Computed values

We ran GW (G0W0 from r²SCAN) on K3LiP2O7 (C2221, #20) and found that its calculated band gap is 8.7 eV.

We ran HSE06 on Ta3TeI4Br3 (P3m1, #156) and found that its calculated band gap is 1.4 eV.

When barium thorium technetium oxide (Ba2ThTcO6) (Fm-3m, #225) is calculated with r2SCAN, the calculated band gap is 1.4 eV.

When BaMo6Te3S3 (P-6, #174) is calculated with HSE06, the calculated band gap is 0.1 eV.

We ran HSE06 on lanthanum aluminum neptunium oxide (LaAlNpO6) (P-31c, #163) and found that its calculated band gap is 3.6 eV.

We ran HSE06 on sodium molybdenum hydride (Na3MoH8) (I-42m, #121) and found that its calculated band gap is 3.0 eV.

When holmium rhenium oxide (Ho3ReO7) (C2221, #20) is calculated with HSE06 (remark: 4f levels left out), the calculated band gap is 1.9 eV.

When thallium copper scandium chloride (TlCuScCl6) (C2, #5) is calculated with HSE06, the calculated band gap is 2.3 eV.